First-principles data

* vacancy-compensated Er-doped Pca2₁ ZrO₂, Er on 6.25% of cation sites and vacancies on 1.56% of O sites, film orientation (111), biaxial strain 0%, alloy model: one Zr₃₀Er₂O₆₃ SQS, domain state: single, tensor axes: 1 = long axis, 3 = P direction from the fluorite reference: PBEsol (remark: not checked against measurements) d33,f along the film normal -1.55 pm/V
* w-GaN:Y with Y at 33.3% of cation sites, single-domain (0001) epitaxial film, 0% biaxial strain, alloy modeled by one Ga₃₂Y₁₆N₄₈ SQS: PBEsol (remark: the same calculation in r2SCAN+rVV10 missed its lab check) d33,f along the film normal 9.48 pm/V
* Si-doped wurtzite Al₀.₇₅Sc₀.₂₅N with Si on 6.25% of cation sites and charge-compensating vacancies on 2.08% of cation sites, single-domain (0001) epitaxial film, -2% biaxial strain, alloy modeled by one Al₃₂Sc₁₂Si₃N₄₈ SQS: LDA (remark: the same calculation in r2SCAN+rVV10 missed its lab check) d33,f along the film normal 6.80 pm/V
* w-Al₀.₆₇Sc₀.₃₃N:Ga with Ga at 8.33% of cation sites, single-domain (0001) epitaxial film, +3% biaxial strain, alloy modeled by one Al₂₈Sc₁₆Ga₄N₄₈ SQS: PBEsol (remark: the same calculation in r2SCAN+rVV10 missed its lab check) d33,f along the film normal 32.67 pm/V
* w-GaN:B with B at 16.7% of cation sites, single-domain (0001) epitaxial film, -2% biaxial strain, alloy modeled by one Ga₄₀B₈N₄₈ SQS: r2SCAN (remark: the same calculation in r2SCAN+rVV10 missed its lab check) d33,f along the film normal -0.38 pm/V
* wurtzite AlN with Y on 16.7% of the cation sites, (0001) film at +3% biaxial strain, one quasi-random Al40Y8N48 cell, single domain: r2SCAN (remark: the same calculation in r2SCAN+rVV10 missed its lab check) d33,f along the film normal 9.44 pm/V
* w-AlN:Y with Y at 8.33% of cation sites, single-domain (0001) epitaxial film, -1% biaxial strain, alloy modeled by one Al₄₄Y₄N₄₈ SQS: r2SCAN+rVV10 (remark: this method missed its lab check) d33,f along the film normal 4.32 pm/V
* Ca-Hf co-doped wurtzite AlN with 16.7% Ca and 16.7% Hf on the cation sites, single-domain (0001) epitaxial film, 0% biaxial strain, alloy modeled by one Al₃₂Ca₈Hf₈N₄₈ SQS: r2SCAN (remark: the same calculation in r2SCAN+rVV10 missed its lab check) d33,f along the film normal 7.18 pm/V
* w-GaN:Sc with Sc at 41.7% of cation sites, single-domain (0001) epitaxial film, +1% biaxial strain, alloy modeled by one Ga₂₈Sc₂₀N₄₈ SQS: PBEsol (remark: the same calculation in r2SCAN+rVV10 missed its lab check) d33,f along the film normal 14.63 pm/V
* polar orthorhombic (Pca21) HfO2 with Gd on 6.25% of the cation sites and compensating vacancies on 1.56% of the O sites, (111) film at 0% biaxial strain, one quasi-random Hf30Gd2O63 cell, single domain, axis 1 the long one and 3 along the polarization as counted from fluorite: PBEsol (remark: not checked against measurements) d33,f along the film normal -1.92 pm/V
* polar orthorhombic (Pca21) HfO2 with La on 6.25% of the cation sites and compensating vacancies on 1.56% of the O sites, (111) film at -3% biaxial strain, one quasi-random Hf30La2O63 cell, single domain, axis 1 the long one and 3 along the polarization as counted from fluorite: PBEsol (remark: not checked against measurements) d33,f along the film normal -6.51 pm/V
* vacancy-compensated Ba-doped Pca2₁ Hf₀.₅Zr₀.₅O₂, Ba on 6.25% of cation sites and vacancies on 3.12% of O sites, film orientation (001), biaxial strain +2%, alloy model: one Hf₁₅Zr₁₅Ba₂O₆₂ SQS, domain state: single, tensor axes: 1 = long axis, 3 = P direction from the fluorite reference: r2SCAN (remark: not checked against measurements) d33,f along the film normal -7.70 pm/V
* polar orthorhombic (Pca21) HfO2 with Al on 12.5% of the cation sites, Ti on 6.25% of the cation sites and compensating vacancies on 3.12% of the O sites, stress-free, one quasi-random Hf26Al4Ti2O62 cell, single domain, axis 1 the long one and 3 along the polarization as counted from fluorite: r2SCAN+rVV10 (remark: not checked against measurements; the polar phase is strongly distorted) piezoelectric strain coefficient d33,f of a laterally clamped film, along c -6.51 pm/V
* wurtzite Al0.75Sc0.25N with Ga on 16.7% of the cation sites, (0001) film at 0% biaxial strain, one quasi-random Al28Sc12Ga8N48 cell, single domain: LDA (remark: the same calculation in r2SCAN+rVV10 missed its lab check) d33,f along the film normal 8.93 pm/V
* vacancy-compensated Ba-doped Pca2₁ ZrO₂, Ba on 6.25% of cation sites and vacancies on 3.12% of O sites, film orientation (001), biaxial strain -2%, alloy model: one Zr₃₀Ba₂O₆₂ SQS, domain state: single, tensor axes: 1 = long axis, 3 = P direction from the fluorite reference: r2SCAN (remark: not checked against measurements; functionals disagree widely) d33,f along the film normal -2.60 pm/V
* polar orthorhombic (Pca21) ZrO₂ with Gd on 12.5% of the cation sites and Nb on 12.5% of the cation sites, zero stress, single Zr₂₄Gd₄Nb₄O₆₄ SQS, single domain, axis 1 ∥ long axis, axis 3 ∥ P (fluorite reference): r2SCAN+rVV10 (remark: not checked against measurements) piezoelectric strain coefficient d33,f of a laterally clamped film, along c -7.33 pm/V
* vacancy-compensated Y-doped Pca2₁ ZrO₂, Y on 6.25% of cation sites and vacancies on 1.56% of O sites, film orientation (111), biaxial strain -2%, alloy model: one Zr₃₀Y₂O₆₃ SQS, domain state: single, tensor axes: 1 = long axis, 3 = P direction from the fluorite reference: PBEsol (remark: not checked against measurements) d33,f along the film normal -3.66 pm/V
* wurtzite Al0.75Sc0.25N with Y on 8.33% of the cation sites, (0001) film at -3% biaxial strain, one quasi-random Al32Sc12Y4N48 cell, single domain: r2SCAN+rVV10 (remark: this method missed its lab check) d33,f along the film normal 5.73 pm/V
* HfO₂, polar orthorhombic phase (Pca21), monodomain (001) film at a biaxial strain of -2%, Voigt axes set with 1 on the long axis and 3 on the polarization vector counted from the fluorite structure: PBEsol (remark: not checked against measurements) d33,f along the film normal -1.77 pm/V
* Zr-doped wurtzite AlN with Zr on 6.25% of cation sites and charge-compensating vacancies on 2.08% of cation sites, single-domain (0001) epitaxial film, -2% biaxial strain, alloy modeled by one Al₄₄Zr₃N₄₈ SQS: r2SCAN (remark: the same calculation in r2SCAN+rVV10 missed its lab check) d33,f along the film normal 5.68 pm/V
* polar orthorhombic (Pca21) Hf0.5Zr0.5O2 with Ba on 3.12% of the cation sites and compensating vacancies on 1.56% of the O sites, (001) film at -2% biaxial strain, one quasi-random Zr16Hf15BaO63 cell, single domain, axis 1 the long one and 3 along the polarization as counted from fluorite: LDA (remark: not checked against measurements; functionals disagree widely) d33,f along the film normal -3.14 pm/V
* polar orthorhombic (Pca21) Hf0.5Zr0.5O2 with Ga on 12.5% of the cation sites and compensating vacancies on 3.12% of the O sites, (111) film at 0% biaxial strain, one quasi-random Hf14Zr14Ga4O62 cell, single domain, axis 1 the long one and 3 along the polarization as counted from fluorite: LDA (remark: not checked against measurements) d33,f along the film normal -3.01 pm/V
* Mg-Zr co-doped wurtzite GaN with 8.33% Mg and 8.33% Zr on the cation sites, single-domain (0001) epitaxial film, 0% biaxial strain, alloy modeled by one Ga₄₀Mg₄Zr₄N₄₈ SQS: r2SCAN+rVV10 (remark: this method missed its lab check) d33,f along the film normal 3.89 pm/V
* vacancy-compensated Sc-doped Pca2₁ Hf₀.₅Zr₀.₅O₂, Sc on 6.25% of cation sites and vacancies on 1.56% of O sites, film orientation (001), biaxial strain -2%, alloy model: one Hf₁₅Zr₁₅Sc₂O₆₃ SQS, domain state: single, tensor axes: 1 = long axis, 3 = P direction from the fluorite reference: LDA (remark: not checked against measurements; functionals disagree widely) d33,f along the film normal -1.99 pm/V
* Zn-Zr co-doped wurtzite AlN with 16.7% Zn and 16.7% Zr on the cation sites, single-domain (0001) epitaxial film, +2% biaxial strain, alloy modeled by one Al₃₂Zn₈Zr₈N₄₈ SQS: r2SCAN (remark: the same calculation in r2SCAN+rVV10 missed its lab check) d33,f along the film normal 11.49 pm/V
* Zn-Hf co-doped wurtzite AlN with 8.33% Zn and 8.33% Hf on the cation sites, single-domain (0001) epitaxial film, +3% biaxial strain, alloy modeled by one Al₄₀Zn₄Hf₄N₄₈ SQS: LDA (remark: the same calculation in r2SCAN+rVV10 missed its lab check) d33,f along the film normal 12.64 pm/V
* w-GaN:La with La at 33.3% of cation sites, single-domain (0001) epitaxial film, 0% biaxial strain, alloy modeled by one Ga₃₂La₁₆N₄₈ SQS: r2SCAN+rVV10 (remark: this method missed its lab check) d33,f along the film normal 4.96 pm/V
* Mg-Ta co-doped wurtzite AlN with 25% Mg and 12.5% Ta on the cation sites, single-domain (0001) epitaxial film, -2% biaxial strain, alloy modeled by one Al₃₀Mg₁₂Ta₆N₄₈ SQS: r2SCAN+rVV10 (remark: this method missed its lab check) d33,f along the film normal 5.21 pm/V
* polar orthorhombic (Pca21) ZrO₂ with La on 6.25% of the cation sites and Ta on 6.25% of the cation sites, film orientation (001), biaxial strain 0%, alloy model: one Zr₂₈La₂Ta₂O₆₄ SQS, domain state: single, tensor axes: 1 = long axis, 3 = P direction from the fluorite reference: PBEsol (remark: not checked against measurements) d33,f along the film normal -5.11 pm/V
* wurtzite GaN with Ca on 16.7% of the cation sites and Ti on 16.7% of the cation sites, (0001) film at -2% biaxial strain, one quasi-random Ga32Ca8Ti8N48 cell, single domain: r2SCAN (remark: the same calculation in r2SCAN+rVV10 missed its lab check) d33,f along the film normal 2.41 pm/V
* polar orthorhombic (Pca21) HfO₂ with Ti on 6.25% of the cation sites, film orientation (001), biaxial strain +2%, alloy model: one Hf₃₀Ti₂O₆₄ SQS, domain state: single, tensor axes: 1 = long axis, 3 = P direction from the fluorite reference: LDA (remark: not checked against measurements) d33,f along the film normal -6.89 pm/V
* w-GaN:Sc with Sc at 8.33% of cation sites, single-domain (0001) epitaxial film, -2% biaxial strain, alloy modeled by one Ga₄₄Sc₄N₄₈ SQS: PBEsol (remark: the same calculation in r2SCAN+rVV10 missed its lab check) d33,f along the film normal 1.63 pm/V